formula  space group  case  theory  remark  E_form at the VBM (q = +2) [eV]  E_form at the VBM (q = +1) [eV]  E_form at the VBM (q = 0) [eV]
trigonal ordered CdTe0.2Se0.8  P3m1, #156  selenium vacancy (VSe), 1a site at x = 0, y = 0, z = 0.12, growth conditions giving the lowest defect formation energy  r2SCAN+rVV10 with HSE06 band edges  further charges may be stable  0.95  1.63  1.33